Computed values

Task: estimate the rev-vdW-DF2 result for NH2 adsorbed on Mo/N-terminated β-Mo2N(001).
Answer: nearest-neighbour N_ads–Mo_surf distance 2.20 Å and largest N-H bond length inside the adsorbate 1.03 Å

Task: estimate the ωB97M-V/SMD//B3LYP-D4 result for the aqueous oxidation of the Si-Si bond of SiH(OSiH3)2-SiH3 (a cluster model of silicon's native oxide) by HO2⁻ (stepwise oxidative pathway, 1 M etchant, 3 added explicit waters) (remark: this method missed its lab check; no saddle was found, so a constrained structure stands in for it).
Answer: ΔE‡_el (separated reactants → TS1, Si-O bond formation) -37.5 kJ/mol

Task: estimate the ωB97M-V/SMD//B3LYP-D4 with no outer waters result for SbF2(OH)2⁻ (aq) (seesaw geometry, singlet state).
Answer: highest occupied molecular orbital (HOMO) energy -9.405 eV, lowest unoccupied MO energy (orbital may be spatially diffuse) 1.109 eV, implicit-solvent free energy of solvation -272.0 kJ/mol and dipole moment (origin at the center of mass) 4.32 D

Task: estimate the PBEsol result for polar orthorhombic (Pca21) ZrO2 with La on 6.25% of the cation sites and Nb on 6.25% of the cation sites ((001) film, +2% biaxial strain, Zr28La2Nb2O64 SQS cell, single domain, axis 1 = long axis, axis 3 ∥ P (fluorite reference)) (remark: not checked against measurements).
Answer: piezoelectric stress constant e33 -2.47 C/m2, piezoelectric stress constant e31 -3.62 C/m2, piezoelectric stress constant e32 -2.38 C/m2, piezoelectric stress constant e15 -0.65 C/m2 and piezoelectric stress constant e24 0.61 C/m2